Computed values

Task: estimate the PBEsol result for LiPdPtAl (F4̄3m).
Answer: magnetic moment 0.0 μB per atom

Task: estimate the an optimally tuned hybrid with spin-orbit coupling result for Mg₅CdTe₂O₁₂ (P1).
Answer: computed band gap 5.6 eV

Q: What does r2SCAN+rVV10 give for Bi₄SnS₇ (P3̄m1)?
A: The magnetic moment is 0.0 μB per atom.

Q: What does r2SCAN give for Rb₂Po₂O₅ (Pba2)?
A: The magnetic moment is 0.0 μB per atom.